DFT results

crystal & symmetry & method & density of states within about 0.4 eV of the Fermi level [states/eV per atom] \\
\hline
MoNi3 & P4/mmm, #123 & LDA (VWN) & 1.527 \\